Calculated properties

MgZn2S3 (space group Imm2, #44), Zn-on-S antisite, Wyck. 4d, x/a = 0, y/b = 0.17, z/c = 0.26
functional: DD-RSH-CAM
remark: further charges may be stable
transition level above valence band (+2/+1): 2.55 eV
transition level below conduction band (+2/+1): 1.97 eV
transition level above valence band (+1/0): 2.85 eV
transition level below conduction band (+1/0): 1.67 eV
transition level above valence band (0/-1): 3.93 eV
transition level below conduction band (0/-1): 0.59 eV

Cu2SiTe3 (space group Cc, #9), missing Cu atom, at (0.01, 0.25, 0.5), Wyckoff 4a
functional: r2SCAN+rVV10 with HSE06 band edges
transition level above valence band (0/-1): 0.03 eV
transition level below conduction band (0/-1): 0.84 eV

Cd4ZnTe5 (space group R3m, #160), Cd self-interstitial
functional: HSE
transition level above valence band (+2/+1): 1.24 eV
transition level below conduction band (+2/+1): 0.33 eV
transition level above valence band (+1/0): 1.33 eV
transition level below conduction band (+1/0): 0.24 eV

pyroxene CaZnGe2O6, missing Zn atom
functional: r2SCAN with HSE06 band edges
transition level above valence band (+2/+1): 1.01 eV
transition level below conduction band (+2/+1): 3.49 eV
transition level above valence band (-1/-2): 1.68 eV
transition level below conduction band (-1/-2): 2.83 eV

MgCd2ZnSe4 (space group I-4, #82), missing Cd atom, Wyckoff site 2c, atomic coordinates 0, 0.5, 0.25
functional: r2SCAN+rVV10 with HSE06 band edges
transition level above valence band (-1/-2): 1.28 eV
transition level below conduction band (-1/-2): 0.94 eV

AgGeSiP3 (space group Cm), Ag vacancy
functional: HSE
transition level above valence band (0/-1): 0.04 eV
transition level below conduction band (0/-1): 0.27 eV

Li4TaNb3O12 (space group R3, #146), missing Ta atom
functional: r2SCAN with HSE06 band edges
transition level above valence band (0/-5): 2.43 eV
transition level below conduction band (0/-5): 2.60 eV

Mg2In2Se5 (space group P-3m1, #164), Se-site N, 2d (1/3, 2/3, z) with z = 0.82
functional: r2SCAN+rVV10 with HSE06 band edges
remark: further charges may be stable
transition level above valence band (0/-1): 0.31 eV
transition level below conduction band (0/-1): 1.14 eV

LaAgOS (space group P4/nmm), Mg on La's site
functional: r2SCAN with HSE06 band edges
remark: The perfect crystal gains by a distortion that a defect or a carrier set off in another calculation, so it is probably unstable at 0 K, and these numbers are for the undistorted form
transition level above valence band (0/-1): 0.02 eV
transition level below conduction band (0/-1): 2.35 eV

Y2Se3 (yttrium(III) selenide) (space group Fddd, #70), Y-site Hf, Wyckoff position 16g (0.12, 0.12, 0.04)
functional: HSE
transition level above valence band (+1/0): 2.05 eV
transition level below conduction band (+1/0): 0.03 eV

Ba2P2TeO9 (space group P-1, #2), Ba-on-Te antisite
functional: HSE
transition level above valence band (-1/-2): 1.63 eV
transition level below conduction band (-1/-2): 3.53 eV

quartz (silica) (space group P3221, #154), O-site N next to interstitial Na
functional: r²SCAN
remark: the host may rearrange around N_O–Na_i(-2); some electrons of N_O–Na_i(-2) may be the host's own
transition level above valence band (0/-2): 6.63 eV